DFT results

r²SCAN+rVV10 run on In2GaF5 in I4mm, no. 107 finished: elastic constant (C11) = 21.7 GPa, elastic constant (C12) = 14.4 GPa, elastic constant (C13) = 12.5 GPa, elastic constant (C33) = 19.8 GPa, elastic constant (C44) = 4.4 GPa, elastic constant (C66) = 3.5 GPa
r2SCAN meta-GGA run on ScCuAuIn in F-43m finished: elastic constant (C11) = 130 GPa, elastic constant (C12) = 106 GPa, elastic constant (C44) = 64.2 GPa